{"compound": "a-GeO2", "system": "one NH3 molecule, at one cell's lowest site, centred 2.54 Å from the nearest atom of the undisturbed glass, closest contact H to O 1.79 Å, at rest", "method": "r²SCAN+rVV10", "remark": "a learned potential made the glass", "harmonic wavenumber of the guest with the glass held still (7th highest mode) [cm-1]": 790, "harmonic wavenumber of the guest with the glass held still (8th highest mode) [cm-1]": 740, "harmonic wavenumber of the guest with the glass held still (9th highest mode) [cm-1]": 430, "harmonic wavenumber of the guest with the glass held still (10th highest mode) [cm-1]": 270, "harmonic wavenumber of the guest with the glass held still (11th highest mode) [cm-1]": 240, "harmonic wavenumber of the guest with the glass held still (12th highest mode) [cm-1]": 170}